Simulation summary

We ran HSE06 on the fluorine–phosphorus complex (F_N–P_N) in GaN (charge +1, spin 1/2, about C1 symmetry, nucleus: Ga with 3 N at 1.94 Å and 1 P at 2.25 Å, 3.6 Å from the atom with the most spin) (remark: this charge is never the stable one; the isotropic part lacks core polarization) and found that its gallium-69 contact hyperfine constant is 42.0 MHz and its Ga-69 dipolar hyperfine constant A_dip (A∥ = A_iso + 2A_dip) is 2.65 MHz.